Computed values

Q: What does DFT (r2SCAN) give for PbTi(PO4)2 (C2/c, monoclinic)?
A: The field gradient Vzz (Pb) is 7.27 ×10²¹ V/m², the field gradient's asymmetry (Pb) is 0.74, the field gradient Vzz (Ti) is -4.47 ×10²¹ V/m², the field gradient's asymmetry (Ti) is 0.15, the quadrupole coupling size (Ti) is 26.7 MHz and the highest NQR line (Ti) is 5.71 MHz.

Task: estimate the r2SCAN+rVV10 result for Ga4GeSb2Se (I-42m).
Answer: field gradient Vzz (Se) -3.12 ×10²¹ V/m² and field gradient's asymmetry (Se) 0.00

Q: What does DFT (r2SCAN) give for Hf4RhAu (P4/mmm, tetragonal)?
A: The field gradient Vzz (Rh) is -3.15 ×10²¹ V/m² and the field gradient's asymmetry (Rh) is 0.00.

Task: estimate the DFT (r2SCAN) result for SrPbF4 (P4/mmm, tetragonal).
Answer: field gradient Vzz (Sr) 0.36 ×10²¹ V/m², field gradient's asymmetry (Sr) 0.00, quadrupole coupling size (Sr) 2.63 MHz, highest NQR line (Sr) 0.438 MHz, field gradient Vzz (Pb) -0.32 ×10²¹ V/m² and field gradient's asymmetry (Pb) 0.00

Task: estimate the DFT (r2SCAN) result for SrZrTaIr2 (I-4m2).
Answer: field gradient Vzz (Sr) 4.65 ×10²¹ V/m², field gradient's asymmetry (Sr) 0.00, quadrupole coupling size (Sr) 34.3 MHz, highest NQR line (Sr) 5.72 MHz, field gradient Vzz (Zr) 12.8 ×10²¹ V/m² and field gradient's asymmetry (Zr) 0.00

Task: estimate the DFT (r2SCAN) result for Zr6NbIn5 (Cmmm).
Answer: field gradient Vzz (Nb) -5.64 ×10²¹ V/m², field gradient's asymmetry (Nb) 0.53, quadrupole coupling size (Nb) 43.7 MHz and highest NQR line (Nb) 7.11 MHz

Q: What does r2SCAN+rVV10 give for Hg3ZrTe2Br6 (C2/m)?
A: The field gradient Vzz (Zr) is -1.49 ×10²¹ V/m², the field gradient's asymmetry (Zr) is 0.53, the quadrupole coupling size (Zr) is 6.34 MHz, the highest NQR line (Zr) is 1.81 MHz, the field gradient Vzz (Te) is -32.8 ×10²¹ V/m² and the field gradient's asymmetry (Te) is 0.57.

Task: estimate the DFT (r2SCAN) result for LaMgPt2Zn2 (P-3m1, trigonal).
Answer: field gradient Vzz (La) -7.57 ×10²¹ V/m², field gradient's asymmetry (La) 0.00, quadrupole coupling size (La) 37.7 MHz, highest NQR line (La) 8.08 MHz, field gradient Vzz (Mg) 0.76 ×10²¹ V/m² and field gradient's asymmetry (Mg) 0.00

Task: estimate the DFT (r2SCAN) result for TbTiSi (P4/nmm).
Answer: field gradient Vzz (Ti) -0.98 ×10²¹ V/m², field gradient's asymmetry (Ti) 0.03, quadrupole coupling size (Ti) 5.86 MHz, highest NQR line (Ti) 1.25 MHz, field gradient Vzz (Si) 0.61 ×10²¹ V/m² and field gradient's asymmetry (Si) 0.00

Task: estimate the DFT (r2SCAN) result for Sc2Mn3Ru (P6_3/mmc, hexagonal).
Answer: field gradient Vzz (Sc) -0.38 ×10²¹ V/m², field gradient's asymmetry (Sc) 0.11, quadrupole coupling size (Sc) 2.04 MHz, highest NQR line (Sc) 0.437 MHz, field gradient Vzz (Mn) -3.70 ×10²¹ V/m² and field gradient's asymmetry (Mn) 0.78

Task: estimate the DFT (r2SCAN) result for Ti4AlSnC2 (P-6m2, hexagonal).
Answer: field gradient Vzz (C) 0.20 ×10²¹ V/m² and field gradient's asymmetry (C) 0.00

Task: estimate the DFT (r2SCAN) result for Sc2Pd3Ge2 (C2/m, monoclinic).
Answer: field gradient Vzz (Sc) -1.37 ×10²¹ V/m², field gradient's asymmetry (Sc) 0.09, quadrupole coupling size (Sc) 7.31 MHz, highest NQR line (Sc) 1.57 MHz, field gradient Vzz (Ge) 8.09 ×10²¹ V/m² and field gradient's asymmetry (Ge) 0.33

Task: estimate the DFT (r2SCAN) result for Ca2ZnGe3 (P63/mmc).
Answer: field gradient Vzz (Ca) 0.73 ×10²¹ V/m², field gradient's asymmetry (Ca) 0.00, quadrupole coupling size (Ca) 0.715 MHz, highest NQR line (Ca) 0.153 MHz, field gradient Vzz (Zn) 11.4 ×10²¹ V/m² and field gradient's asymmetry (Zn) 0.00

Task: estimate the DFT (r2SCAN) result for CuSnAs (P3m1, trigonal).
Answer: field gradient Vzz (Cu) 5.44 ×10²¹ V/m², field gradient's asymmetry (Cu) 0.00, quadrupole coupling size (Cu) 29.0 MHz, highest NQR line (Cu) 14.5 MHz, field gradient Vzz (Sn) 3.25 ×10²¹ V/m² and field gradient's asymmetry (Sn) 0.00

Q: What does r2SCAN+U give for MnFe3Cr2(PO4)6 (P1, triclinic)?
A: The field gradient Vzz (Mn) is -9.81 ×10²¹ V/m², the field gradient's asymmetry (Mn) is 0.18, the quadrupole coupling size (Mn) is 78.3 MHz and the highest NQR line (Mn) is 23.3 MHz.

Task: estimate the r2SCAN+rVV10 result for Nb2Se9 (C2/c, monoclinic).
Answer: field gradient Vzz (Nb) -6.61 ×10²¹ V/m², field gradient's asymmetry (Nb) 0.53, quadrupole coupling size (Nb) 51.2 MHz and highest NQR line (Nb) 8.33 MHz

Q: What does r2SCAN+rVV10 give for RhIBr2 (C2/m)?
A: The field gradient Vzz (Br) is -41.3 ×10²¹ V/m², the field gradient's asymmetry (Br) is 0.30, the quadrupole coupling size (Br) is 309 MHz and the highest NQR line (Br) is 157 MHz.

Task: estimate the DFT (r2SCAN) result for Ti5TaIr2 (P-4m2, tetragonal).
Answer: field gradient Vzz (Ta) 39.0 ×10²¹ V/m², field gradient's asymmetry (Ta) 0.00, quadrupole coupling size (Ta) 2993 MHz and highest NQR line (Ta) 641 MHz

Task: estimate the DFT (r2SCAN) result for Zr3BN (Cmcm, orthorhombic).
Answer: field gradient Vzz (B) -0.33 ×10²¹ V/m², field gradient's asymmetry (B) 0.97, quadrupole coupling size (B) 0.321 MHz, highest NQR line (B) 0.184 MHz, field gradient Vzz (N) -0.84 ×10²¹ V/m² and field gradient's asymmetry (N) 0.14

Task: estimate the r2SCAN+rVV10 result for K2ReOCl5 (Pnma, orthorhombic).
Answer: field gradient Vzz (K) 0.63 ×10²¹ V/m², field gradient's asymmetry (K) 0.65, quadrupole coupling size (K) 0.922 MHz, highest NQR line (K) 0.492 MHz, field gradient Vzz (Re) 31.2 ×10²¹ V/m² and field gradient's asymmetry (Re) 0.01

Task: estimate the DFT (r2SCAN) result for BaPd3Sn2 (P6/mmm).
Answer: field gradient Vzz (Ba) 13.9 ×10²¹ V/m², field gradient's asymmetry (Ba) 0.00, quadrupole coupling size (Ba) 79.3 MHz, highest NQR line (Ba) 39.7 MHz, field gradient Vzz (Pd) 3.32 ×10²¹ V/m² and field gradient's asymmetry (Pd) 0.21

Q: What does DFT (r2SCAN) give for LaRhPtAs2 (P4/nmm, tetragonal)?
A: The field gradient Vzz (La) is 0.91 ×10²¹ V/m², the field gradient's asymmetry (La) is 0.00, the quadrupole coupling size (La) is 4.51 MHz, the highest NQR line (La) is 0.967 MHz, the field gradient Vzz (Rh) is -6.91 ×10²¹ V/m² and the field gradient's asymmetry (Rh) is 0.00.

Task: estimate the DFT (r2SCAN) result for NdCoIn5 (P4/mmm).
Answer: field gradient Vzz (Co) -0.07 ×10²¹ V/m², field gradient's asymmetry (Co) 0.00, quadrupole coupling size (Co) 0.702 MHz and highest NQR line (Co) 0.151 MHz

Task: estimate the DFT (r2SCAN) result for Ca2ScIrO6 (C2/m, monoclinic).
Answer: field gradient Vzz (Ca) -2.37 ×10²¹ V/m², field gradient's asymmetry (Ca) 0.40, quadrupole coupling size (Ca) 2.34 MHz, highest NQR line (Ca) 0.492 MHz, field gradient Vzz (Sc) -1.05 ×10²¹ V/m² and field gradient's asymmetry (Sc) 0.68

Task: estimate the DFT (r2SCAN) result for Ac2PH2Br (P-3m1, trigonal).
Answer: field gradient Vzz (Ac) 26.9 ×10²¹ V/m², field gradient's asymmetry (Ac) 0.00, field gradient Vzz (P) -0.131 ×10²¹ V/m², field gradient's asymmetry (P) 0.00, field gradient Vzz (H) -0.32 ×10²¹ V/m² and field gradient's asymmetry (H) 0.00

Q: What does DFT (r2SCAN) give for La2Ir5Ge3 (Ibam, orthorhombic)?
A: The field gradient Vzz (La) is 7.79 ×10²¹ V/m², the field gradient's asymmetry (La) is 0.39, the quadrupole coupling size (La) is 38.8 MHz and the highest NQR line (La) is 8.19 MHz.

Task: estimate the DFT (r2SCAN) result for Sc6AgC3 (P21/m).
Answer: field gradient Vzz (Ag) 16.4 ×10²¹ V/m² and field gradient's asymmetry (Ag) 0.90

Q: What does DFT (r2SCAN) give for LaRhPdSnSb (P4/nmm, tetragonal)?
A: The field gradient Vzz (Sb) is 0.78 ×10²¹ V/m², the field gradient's asymmetry (Sb) is 0.00, the quadrupole coupling size (Sb) is 10.2 MHz and the highest NQR line (Sb) is 3.05 MHz.

Q: What does r2SCAN+U give for 21R hexagonal perovskite Ba7Ca2Mn5O20?
A: The field gradient Vzz (Ca) is -0.196 ×10²¹ V/m², the field gradient's asymmetry (Ca) is 0.01, the quadrupole coupling size (Ca) is 0.193 MHz and the highest NQR line (Ca) is 0.041 MHz.

Q: What does DFT (r2SCAN) give for Zr2Ni6Ga (P-3m1, trigonal)?
A: The field gradient Vzz (Zr) is 0.71 ×10²¹ V/m², the field gradient's asymmetry (Zr) is 0.00, the quadrupole coupling size (Zr) is 3.01 MHz, the highest NQR line (Zr) is 0.902 MHz, the field gradient Vzz (Ni) is 2.57 ×10²¹ V/m² and the field gradient's asymmetry (Ni) is 0.78.

Task: estimate the r2SCAN+rVV10 result for Gd2TeI2 (R-3m, rhombohedral).
Answer: field gradient Vzz (I) 1.50 ×10²¹ V/m², field gradient's asymmetry (I) 0.24, quadrupole coupling size (I) 25.0 MHz and highest NQR line (I) 7.42 MHz

Q: What does DFT (r2SCAN) give for K2LiAlCl6 (Fm-3m, cubic)?
A: The field gradient Vzz (K) is 0.00 ×10²¹ V/m², the field gradient Vzz (Li) is 0.00 ×10²¹ V/m², the field gradient Vzz (Al) is 0.00 ×10²¹ V/m², the field gradient Vzz (Cl) is 11.4 ×10²¹ V/m², the field gradient's asymmetry (Cl) is 0.00 and the quadrupole coupling size (Cl) is 22.5 MHz.